Relaxed structures from a DFT study of these cases:
- B on Si's site with added H near the interface of SiO2 on Si(001) (model 2)
- B on Si's site near the interface of SiO2 on Si(001) (model 2)

They can include metastable forms and reference structures, such as a clean host or a free molecule. Learned potentials proposed many of the starting structures, and made any amorphous part.

A periodic cell (BH7O84Si166, charge -1, net moment 1 μB), relaxed in HSE06:
258
Lattice="12.1738 0 0 0 12.1738 0 0.0833 -0.0539 29.9199" pbc="T T T"
H 12.096 8.163 0.063
Si 9.046 6.933 0.214
Si 7.029 10.741 0.55
Si 4.112 5.253 0.68
O 7.838 7.917 0.681
Si 0.938 0.402 0.836
O 8.603 5.56 0.943
Si 10.057 3.004 1.113
O 3.906 6.803 1.082
Si 11.144 7.741 1.103
H 3.533 1.226 1.168
Si 4.92 1.754 1.247
Si 0.017 4.092 1.237
O 2.052 11.425 1.165
Si 10.915 11.635 1.28
O 2.999 9.098 1.898
Si 7.319 8.836 1.956
Si 6.161 0.046 2.228
Si 1.139 2.333 2.307
Si 8.741 4.587 2.254
Si 4.75 3.759 2.38
Si 3.555 7.652 2.431
Si 9.932 1.143 2.501
Si 12.053 6.064 2.477
Si 10.998 9.643 2.478
Si 2.524 10.559 2.469
Si 5.599 8.001 3.525
Si 6.748 4.267 3.553
Si 9.038 9.182 3.631
Si 4.368 11.488 3.627
Si 7.942 0.652 3.652
Si 2.968 3 3.685
Si 1.804 6.671 3.708
Si 10.28 5.453 3.837
Si 0.646 10.211 3.836
Si 11.66 1.808 3.887
Si 6.143 6.123 4.909
Si 3.695 1.158 4.979
Si 7.321 2.47 5.003
Si 4.956 9.711 5.033
Si 8.506 10.985 5.031
Si 2.404 4.833 5.055
Si 9.649 7.346 5.055
Si 0.065 12.097 5.135
Si 10.984 3.65 5.17
Si 1.237 8.421 5.177
Si 4.304 5.47 6.316
Si 1.916 0.549 6.419
Si 5.502 1.818 6.36
Si 9.126 3.025 6.436
Si 7.87 6.698 6.415
Si 11.516 7.876 6.437
Si 3.121 9.082 6.412
Si 6.724 10.348 6.42
Si 10.355 11.527 6.409
Si 0.634 4.263 6.491
Si 6.112 -0.001 7.747
Si 4.902 3.65 7.721
Si 9.758 1.181 7.764
Si 1.277 2.387 7.765
Si 8.517 4.869 7.77
Si 12.163 6.082 7.823
Si 3.701 7.262 7.756
Si 7.302 8.521 7.786
Si 10.958 9.715 7.785
Si 2.502 10.906 7.78
Si 7.941 0.566 9.111
Si 11.614 1.761 9.105
Si 3.091 3.024 9.117
Si 6.707 4.244 9.13
Si 1.854 6.705 9.129
Si 5.487 7.904 9.146
Si 9.138 9.107 9.138
Si 0.642 10.309 9.118
Si 4.312 11.549 9.129
Si 10.338 5.456 9.155
Si 10.981 3.587 10.439
Si 3.686 1.184 10.489
Si 7.314 2.376 10.454
Si 2.476 4.864 10.456
Si 6.126 6.089 10.493
Si 9.767 7.308 10.507
Si 1.253 8.521 10.523
Si 4.889 9.738 10.509
Si 8.544 10.931 10.499
Si 0.035 12.113 10.498
Si 5.512 1.775 11.848
Si 9.165 2.93 11.778
Si 0.628 4.244 11.769
Si 4.296 5.477 11.832
Si 1.871 0.53 11.856
Si 7.949 6.72 11.859
Si 11.586 7.92 11.885
Si 3.069 9.159 11.892
Si 6.719 10.345 11.856
Si 10.385 11.486 11.869
Si 8.586 4.794 13.045
Si 1.254 2.414 13.085
Si 9.732 1.122 13.204
Si 4.936 3.635 13.156
Si 12.207 6.05 13.154
Si 3.716 7.317 13.189
Si 7.364 8.574 13.243
Si 11.004 9.719 13.335
Si 6.045 12.117 13.253
Si 2.44 10.928 13.353
Si 11.626 1.784 14.433
Si 3.073 3.01 14.427
Si 6.826 4.24 14.447
Si 10.345 5.391 14.444
Si 1.856 6.717 14.471
Si 7.883 0.51 14.586
Si 5.541 7.933 14.562
Si 9.156 9.152 14.709
Si 4.285 11.479 14.737
Si 0.62 10.314 14.789
Si 2.668 4.915 15.709
Si 7.422 2.442 15.833
Si 11.056 3.584 15.791
Si 6.452 6.141 15.765
Si 9.469 7.079 15.832
Si 3.674 1.286 15.893
Si 12.184 0.144 16
Si 1.193 8.348 16.055
Si 4.795 9.545 16.119
Si 8.479 10.984 16.15
O 7.953 6.604 16.398
Si 0.734 4.446 16.965
Si 4.586 5.361 17.037
Si 5.469 2.245 17.102
Si 10.115 0.29 17.194
Si 9.383 2.612 17.155
Si 11.498 7.234 17.151
Si 1.837 0.922 17.326
Si 3.296 7.982 17.288
O 5.12 3.789 17.498
Si 6.63 10.123 17.525
O 12.208 5.816 17.552
H 2.199 11.948 18.193
O 5.804 1.237 18.359
Si 1.51 2.963 18.581
O 9.162 3.361 18.631
O 11.133 7.804 18.624
O 3.039 8.409 18.88
Si 5.898 11.888 18.924
O 10.088 10.143 19.009
O 2.924 3.452 19.3
Si 10.518 11.663 19.332
Si 7.063 8.519 19.406
O 6.127 7.161 19.524
B 3.289 4.727 19.624
H 2.463 5.597 19.564
O 8.639 8.067 19.554
Si 10.151 8.641 19.56
O 4.453 11.544 19.582
O 0.398 2.855 19.766
O 12.059 11.772 19.864
O 4.541 4.996 20.104
O 6.991 11.815 20.129
Si 8.903 3.233 20.223
O 7.915 2.002 20.51
Si 2.896 8.363 20.477
O 9.594 -0.007 20.57
Si 5.222 6.379 20.643
H 6.721 9.302 20.616
O 2.293 0.132 20.86
O 8.207 4.517 20.933
O 1.378 8.001 20.92
Si 3.61 11.353 20.933
Si 8.093 0.466 20.952
O 10.287 2.94 20.997
O 10.887 8.701 20.995
O 4.008 7.353 21.116
O 3.176 9.821 21.095
Si 0.718 -0.007 21.201
Si 11.869 2.774 21.203
Si 12.141 7.963 21.701
O 0.112 1.349 21.837
O 11.693 6.418 21.799
O 6.196 5.91 21.867
O 0.149 3.908 22.244
O 4.528 11.709 22.213
Si 7.285 4.772 22.251
O 0.612 11.012 22.299
H 7.902 0.277 22.393
O 6.582 3.381 22.726
Si 11.978 5.318 22.925
O 0.073 8.662 23.172
O 8.185 5.231 23.533
Si 12.195 10.232 23.559
Si 4.582 -0.002 23.747
O 4.948 1.562 23.739
O 1.093 5.811 23.744
O 10.689 10.774 23.808
O 10.755 5.289 23.963
Si 6.085 2.639 24.073
O 3.136 11.911 24.424
Si 9.361 4.808 24.571
O 5.696 11.388 24.601
O 9.485 3.198 24.729
O 8.188 10.636 24.79
O 7.285 1.869 24.858
O 0.948 10.506 24.866
O 5.435 3.756 25.03
O 3.194 5.242 25.017
O 5.574 6.362 24.961
O 6.301 8.879 24.967
Si 9.7 11.113 25.036
O 9.62 0.554 25.229
Si 1.611 5.42 25.202
Si 6.703 10.393 25.349
Si 8.795 1.933 25.449
Si 4.705 5.102 25.482
Si 2.364 10.989 25.489
O 0.943 3.995 25.634
Si 6.01 7.604 25.892
O 3.277 9.72 25.902
O 9.143 5.494 26.029
O 1.249 6.632 26.216
O 10.29 10.21 26.239
O 2.889 2.471 26.535
Si 1.362 2.926 26.782
O 7.329 7.249 26.752
O 0.431 1.578 26.857
O 4.811 7.907 26.929
O 2.123 11.779 26.875
O 8.767 2.232 27.035
O 6.636 10.551 26.978
O 4.708 5.136 27.099
H 3.602 2.619 27.162
Si 8.242 6.024 27.266
Si 3.701 9.005 27.297
O 11.996 8.517 27.508
Si 1.066 7.442 27.604
Si 11.111 9.892 27.58
Si 0.889 0.242 27.687
O 7.277 4.801 27.738
O 2.397 8.307 27.945
O 11.996 11.219 27.863
O 5.404 2.904 28.089
Si 5.746 4.495 28.139
O 1.167 3.707 28.164
O 5.479 0.286 28.294
O 4.405 10.046 28.331
Si 5.817 10.863 28.368
O 9.28 0.165 28.528
Si 8.864 1.728 28.55
O 9.115 6.569 28.524
O 0.899 6.287 28.745
O 9.994 9.801 28.771
Si 5.844 1.669 29.057
O 1.271 0.73 29.184
O 7.437 1.819 29.293
Si 1.3 4.802 29.321
O 9.852 2.656 29.424
O 5.469 5.117 29.593
Si 9.39 11.101 29.606
O 2.86 4.755 29.799
